First-principles data

1. Cu2MgSnTe4 (I-4): r2SCAN meta-GGA formation energy -0.38 eV/atom
2. Pb3UO6 (C2/c): DFT (PBEsol) net magnetic moment 0.00 μB/atom